At the PBE level, Hg2AsF [P-6m2] shows a volume of 25 Å³ per atom.
At the MACE-MPA-0 (machine-learned potential) level, Pd2Pt3Ni3 [Pmmm] shows a formation energy of 0.0 eV per atom.
According to MACE-MPA-0 (machine-learned potential), SbMoN [P4/nmm, #129] has a volume of 17 Å³ per atom.
According to LDA, K4ZnP2 [C2221] (+3% biaxial strain in the (001) plane) has an energy relative to the unstrained cell of 7.232 meV/atom and a mean in-plane stress, positive in tension of 1.275 GPa.